DFT results

rVV10 run on RhAlBr6 [C2, no. 5] finished: lowest optical-branch frequency at the BZ center (negative for an imaginary mode) = 70.08 cm⁻¹